Simulation summary

We ran MACE-MPA-0 (machine-learned potential) on Sc2GeTe in P63/mmc and found that its formation energy from the elements is -1.06 eV atom⁻¹.

We ran DFT-PBEsol on the (10-10) facet of Li2NbF6 in P-31m (4.3 Å film) and found that its surface energy σ is 0.29 J/m2.

When K2UO4 in I4/mmm is calculated with DFT-PBEsol, the formation energy from the elements is -2.66 eV atom⁻¹. In experiments on it, the formation enthalpy is -1920.7 kJ/mol (298.15 K, solution calorimetry).

When the point defect F_{O} (4-fold site) in M-type gadolinium tantalate in C2/c (1 in 16) is calculated with DFT-PBEsol, the unit-cell edge length a is 6.998 Å, the cell length b is 11.06 Å, the c lattice constant is 5.083 Å, the average nearest-neighbor distance at the doped site is 2.079 Å and the relative change in volume per atom is 1.528 %.

We ran TM on the point defect Zn_{Ga} in Ba4SrGaAl5 in P-6m2 (1 in 4) and found that its D(E) averaged from about 0.4 eV below to about 0.4 eV above E_F is 0.670 states/eV per atom.

We ran DFT-HSE06 on the (110) facet of In2GeTe in I-42d (6.8 Å film) and found that its average nearest-neighbor distance ⟨d_NN⟩ is 2.710 Å, its z_max − z_min of the slab's atomic positions is 5.785 Å and its minimum nearest-neighbour distance is 2.631 Å.

When the neutral point defect V_{Zn} (site 3 of 3) in Ba2Pt3PdZn4 in P-4m2 (30-atom cell, from the pure elements) is calculated with DFT-PBEsol, the formation energy E_f is 1.23 eV.

We ran DFT-r2SCAN on Mg3Al2SiO8 in Cm and found that its formation energy from the elements is -2.98 eV atom⁻¹.